DFT results

With RPBE//rev-vdW-DF2, we obtain for Rh(hexafluoroacetylacetonate)* + O* → Rh(CF3C(O)CC(CF3)O)* + OH* on Rh(100) (hfac: hexafluoroacetylacetonate) (remark: a bond is so stretched that an adsorbate may be little more than its pieces; the barrier may be too low, as DFT didn't follow the whole path) an E_TS − E_IS, with the reactants adsorbed separately as the initial state of 1.30 eV.